FeNi$_7$ in Fm$\bar{3}$m
functional: HSE06
remark: doubtful: the cell isn't fully relaxed
ΔH$_f$: -0.16 eV/atom

SrMgSe2 in R-3m
functional: HSE06
calculated minimum direct band gap: 3.202 eV

Mg$_2$SiGeAs$_4$ in I$\bar{4}$
functional: WC
calculated E$_g$: 1.00 eV

Ga2AlPAs2 in I-4m2
functional: BEEF-vdW
ΔH$_f$: -0.41 eV/atom